| Compound | Space group | Functional | Result |
|---|---|---|---|
| AcCuPuO6 | C2, No. 5 | r2SCAN+U | abs(m_spin) on Cu (SOC) 0.68 μB; abs(m_spin) on Pu (SOC) 1.06 μB |
| Ta6W5Fe | Immm, No. 71 | r2SCAN meta-GGA | abs(m_spin) on Fe (SOC) 1.68 μB |
| Yb5Sn3 | I4/mcm, No. 140 | r2SCAN meta-GGA | abs(m_spin) on Yb (SOC) 0.09 μB; net spin moment μS from a spin-orbit calculation 0.08 μB per formula unit |
| Na4Pu3AsS8 | R-3m, No. 166 | r2SCAN meta-GGA | abs(m_spin) on Pu (SOC) 4.54 μB; net spin moment μS from a spin-orbit calculation 14.55 μB per formula unit |